Computed values

According to PBE0-D3(BJ) on r2SCAN+rVV10 geometries, the reaction Si-O + CH3OH → Si-OCH3 + H-O of one molecule with one Si-O bond in carbon-bridged OSG (SiCOH) with bridging CH2:O = 1:3 (model Si32C16O48H32) (one bond selected for low ETS, r = 1.64 Å, θ(Si–O–Si) = 131°, nearest neighbors of attacked Si: 3 O and 1 C, of leaving O: 2 Si) (remark: the glass is a bond-switching model) has a theoretical gap of the cell at Γ (before the molecule comes) of 7.13 eV, a theoretical gap of the cell at Γ (with the molecule beside it, before it reacts) of 7.21 eV and a theoretical gap of the cell at Γ (in the product) of 7.20 eV.